Task: estimate the DD-PBE0 on HSE06 geometries result for vanadium (V, which isn't a vacancy) on Y's site in cubic Y2O3 (space group Ia-3) (charge -1, spin 3/2, on the Y site with 6 O at a mean 2.28 Å, about S6 symmetry, nucleus: V with 6 O at 2.27 Å, part of the defect and with the most spin).
Answer: net spin on the atom (in its Voronoi cell) 2.775 electrons

Q: What does r²SCAN on HSE06 geometries give for Al(Zr)–W(Hf) in HfO₄Zr (space group Pc, monoclinic) (polar orthorhombic phase, Hf and Zr in alternate (001) planes, charge -1, spin 1, about C1 symmetry, nucleus: Hf with 7 O at 2.05 to 2.25 Å, 3.53 Å from the atom with the most spin)?
A: The net spin on the atom (in its Voronoi cell) is 0.003 electrons.

Q: What does r²SCAN on HSE06 geometries give for S(C)–Ti(Si) in 4H-CSi (4H polytype, charge +1, spin 1/2, on the quasi-cubic site of C and the quasi-cubic site of Si, about Cs symmetry, nucleus: Ti with 4 C at 1.97 to 2.40 Å, 1 S at 2.39 Å and 1 Si at 2.64 Å, part of the defect and with the most spin) (remark: not fully relaxed)?
A: The net spin on the atom (in its Voronoi cell) is 0.678 electrons.

Task: estimate the HSE06 hybrid DFT result for Br on O's site in monoclinic HfO2 (space group P21/c) (charge 0, spin 1/2, on the O site with 3 Hf at a mean 2.08 Å, about C1 symmetry, nucleus: Hf with 7 O at 2.05 to 2.26 Å, 5.48 Å from the atom with the most spin).
Answer: net spin on the atom (in its Voronoi cell) 0.005 electrons and net d spin on the atom (in its PAW sphere) 0.004 electrons

Task: estimate the DD-PBE0 on HSE06 geometries result for In(Si)–Se(Si) in diamond cubic Si (space group Fd-3m, cubic) (charge 0, spin 1/2, about C3v symmetry, nucleus: Si with 4 Si at 2.35 to 2.36 Å, 5.82 Å from the atom with the most spin, mean of 6 alike) (remark: probably depends on the cell's size).
Answer: net spin on the atom (in its Voronoi cell) 0.008 electrons

Q: What does r²SCAN on HSE06 geometries give for a Zn(La) center in hexagonal La₂O₃ (charge -2, spin 1/2, about Cs symmetry, nucleus: La with 7 O at 2.34 to 2.76 Å, 6.16 Å from the atom with the most spin) (remark: this charge is never the stable one)?
A: The net spin on the atom (in its Voronoi cell) is 0.003 electrons.

Q: What does PBEsol on HSE06 geometries give for C(N)–N(O) in sinoite (N₂OSi₂) (charge -1, spin 1/2, about C1 symmetry, nucleus: Si with 1 O at 1.63 Å, 2 N at 1.72 to 1.74 Å and 1 C at 1.79 Å, 1.79 Å from the atom with the most spin)?
A: The net spin on the atom (in its Voronoi cell) is 0.021 electrons.

Task: estimate the DD-PBE0 on HSE06 geometries result for N(C)–Sn(C) in cubic C (space group Fd-3m, cubic) (charge 0, spin 1/2, about Cs symmetry, nucleus: Sn with 1 N at 1.85 Å and 3 C at 1.88 to 1.92 Å, part of the defect, 2.61 Å from the atom with the most spin).
Answer: net spin on the atom (in its Voronoi cell) 0.006 electrons